Calculated properties

Within SevenNet-l3i5 (machine-learned potential), ordered Sr0.25Ca0.75Cu (space group P3m1) is found to have a bulk modulus of 24 GPa.
Within BEEF-vdW, substitutional Hg on the Tl site (site 1 of 2) in CsRbTl2I4 (space group P2/m) (1 of 8 replaced) (remark: doubtful: it includes the strain energy of another functional's geometry) is found to have an energy of substitution of 1.90 eV.
Within MS0, neutral Nb on the Sn site (site 2 of 2) in NbMoSn2S8 (space group Pmm2) (supercell size: 24 atoms) is found to have a density of electronic states g(E) within roughly 0.4 eV on either side of the Fermi level of 0.374 states/eV per atom.
A free-standing 2D crystal of PbO (space group P63mc) (layer count 2) was studied in r²SCAN+rVV10, where its reciprocal of the direction-averaged inverse hole effective mass equals 2.872 m_e.